DFT results

| compound | system | theory | elastic strain energy [meV per atom] | mean in-plane stress (negative in compression) [GPa] |
|---|---|---|---|---|
| orthorhombic AsCu₃S₄ | +1.5% biaxial strain in the (001) plane | PET-MAD-S 1.6 (machine-learned potential) | 4.016 | 2.307 |